Q: What does r²SCAN give for Ge at the bcc Mo Σ13 (431)[-111] symmetric tilt boundary (Mo substitutional site, 1.7 Å off the boundary plane, 1 solute/1.01 nm²) (remark: this method missed its lab check)?
A: The E_seg relative to a substitutional site in bulk Mo (negative if bound) is -0.44 eV.